Calculated properties

At the PBEsol on rescaled r²SCAN geometries level, (100) cleavage with Bi replacing Mo atoms at the fracture plane in Mo [Im-3m] (Γ_Bi = 2.52 nm⁻² (1 per 4 primitive 2D cells), cell charge q = 0, cleaved between atomic planes spaced by 1.58 Å) (remark: the same calculation in r2SCAN missed its lab check; may be of another magnetic state) shows a change in relaxed cleavage energy per bismuth atom (energy of segregation from the crystal to the cleaved surface, negative means embrittlement) of -4.42 eV and a relative shift of the relaxed separation work from the pure-crystal value of -25.5 %.
At the RPBE on rescaled PBEsol geometries level, cleavage through a sheet of Bi on Co sites in the (0001) plane of Co [P63/mmc] (4.78 Bi per nm² or 1 per 4 primitive cells of the plane, neutral cell, cut between atomic planes 1.98 Å apart) (remark: the same calculation in PBEsol missed its lab check) shows a change in relaxed cleavage energy per bismuth atom (energy of segregation from the crystal to the cleaved surface, negative means embrittlement) of -3.64 eV and a relative shift of the relaxed separation work from the pure-crystal value of -69.9 %.